DFT results

Crystal	Space group	Case	Method	Remark	Result	experiment
PbCa₂BaS	No. 123	-	MACE-MPA-0 (machine-learned potential)	-	shear modulus (VRH average) 15.32 GPa; E_Hill 38.48 GPa; single-crystal elastic constant C11 60.88 GPa; single-crystal elastic constant C12 15.58 GPa; single-crystal elastic constant C13 5.31 GPa; single-crystal elastic constant C33 62.54 GPa	-
IrNi3Si4	Pm	-	SevenNet-l3i5 (machine-learned potential)	-	shear modulus (VRH average) 49.70 GPa; E_Hill 136.5 GPa; Poisson's ratio νH in the Hill approximation 0.373; polycrystalline P-wave velocity 5.628 km s⁻¹; aggregate shear-wave velocity VS 2.533 km s⁻¹; Debye temperature from elastic constants 362.8 K	-
InSc₅Y₂N₈	No. 123	-	r2SCAN	-	shear modulus (VRH average) 138.5 GPa; E_Hill 335.9 GPa; single-crystal elastic constant C11 359.9 GPa; single-crystal elastic constant C12 103.7 GPa; single-crystal elastic constant C13 114.5 GPa	-
zinc-blende Si₀.₅Sn₀.₅	-	-	LDA	-	shear modulus (VRH average) 40.01 GPa; E_Hill 99.39 GPa; Poisson's ratio νH in the Hill approximation 0.242; empirically estimated Vickers hardness 6.042 GPa; polycrystalline P-wave velocity 5.074 km s⁻¹	-
AlInGaN₃	No. 156	-	PET-OMat-S (machine-learned potential)	-	shear modulus (VRH average) 120.2 GPa; E_Hill 298.7 GPa; single-crystal elastic constant C11 397.2 GPa; single-crystal elastic constant C12 120.8 GPa; single-crystal elastic constant C13 65.83 GPa; single-crystal elastic constant C33 440.5 GPa	-
GaP	No. 186	on the lattice of GaAs	PET-MAD-S 1.6+D3(BJ) (machine-learned potential)	-	shear modulus (VRH average) 45.66 GPa; E_Hill 104.7 GPa; single-crystal elastic constant C11 115.9 GPa; single-crystal elastic constant C12 22.62 GPa; single-crystal elastic constant C13 9.44 GPa; single-crystal elastic constant C33 129.0 GPa	unstrained GaP (F-43m): Young's modulus = 140 GPa; unstrained GaP (zincblende, F-43m): shear modulus = 58 GPa (isotropic polycrystal average)
Cu₂RbKF₆	No. 225	-	PET-OMat-S (machine-learned potential)	-	shear modulus (VRH average) 31.69 GPa; E_Hill 82.74 GPa; single-crystal elastic constant C11 108.5 GPa; single-crystal elastic constant C12 52.11 GPa; single-crystal elastic constant C44 34.23 GPa; Poisson's ratio νH in the Hill approximation 0.306	-
GaInPSb	No. 25	-	PBEsol	-	shear modulus (VRH average) 30.06 GPa; E_Hill 76.80 GPa; Poisson's ratio νH in the Hill approximation 0.278; empirically estimated Vickers hardness 4.539 GPa; polycrystalline P-wave velocity 4.326 km s⁻¹; aggregate shear-wave velocity VS 2.401 km s⁻¹	-
In₂AlN₃	No. 164	-	PBE	-	shear modulus (VRH average) 105.0 GPa; E_Hill 264.6 GPa; single-crystal elastic constant C11 333.9 GPa; single-crystal elastic constant C12 129.9 GPa; single-crystal elastic constant C13 83.49 GPa	-
Mo₅WN₆	No. 164	-	PET-OMAD-S (machine-learned potential)	-	shear modulus (VRH average) 202.1 GPa; E_Hill 508.2 GPa; single-crystal elastic constant C11 525.6 GPa; single-crystal elastic constant C12 238.4 GPa; single-crystal elastic constant C13 238.3 GPa; single-crystal elastic constant C33 680.7 GPa	-
BiTiO3	Pm-3m	-	MACE-MPA-0 (machine-learned potential)	-	shear modulus (VRH average) 63.73 GPa; E_Hill 171.2 GPa; single-crystal elastic constant C11 280.3 GPa; single-crystal elastic constant C12 133.0 GPa; single-crystal elastic constant C44 57.86 GPa; Poisson's ratio νH in the Hill approximation 0.343	-
SnMgN₂	No. 156	-	PBE	doubtful	shear modulus (VRH average) 56.63 GPa; E_Hill 145.7 GPa; single-crystal elastic constant C11 204.0 GPa; single-crystal elastic constant C12 86.83 GPa; single-crystal elastic constant C13 63.05 GPa; single-crystal elastic constant C33 194.2 GPa	-
ordered In₀.₅Al₀.₅Te	No. 166	-	SevenNet-l3i5 (machine-learned potential)	-	shear modulus (VRH average) 13.69 GPa; E_Hill 35.97 GPa; single-crystal elastic constant C11 54.71 GPa; single-crystal elastic constant C12 18.96 GPa; single-crystal elastic constant C13 25.66 GPa; single-crystal elastic constant C33 40.30 GPa	-
SnSi₁₁	No. 8	-	MACE-MPA-0 (machine-learned potential)	-	shear modulus (VRH average) 33.24 GPa; E_Hill 85.01 GPa; Poisson's ratio νH in the Hill approximation 0.279; empirically estimated Vickers hardness 5.019 GPa; polycrystalline P-wave velocity 6.505 km s⁻¹; aggregate shear-wave velocity VS 3.602 km s⁻¹	-
4H-Ge	No. 194	-	Tersoff (force field)	-	shear modulus (VRH average) 58.08 GPa; E_Hill 138.8 GPa; single-crystal elastic constant C11 156.7 GPa; single-crystal elastic constant C12 39.47 GPa; single-crystal elastic constant C13 31.28 GPa; single-crystal elastic constant C33 164.9 GPa	Ge (Fd-3m): shear modulus = 54.8 GPa, Young's modulus = 132 GPa
Ga4P2AsSb	R3m	-	PBE	-	shear modulus (VRH average) 37.03 GPa; E_Hill 92.37 GPa; single-crystal elastic constant C11 113.0 GPa; single-crystal elastic constant C12 39.99 GPa; single-crystal elastic constant C13 28.23 GPa; single-crystal elastic constant C33 129.0 GPa	-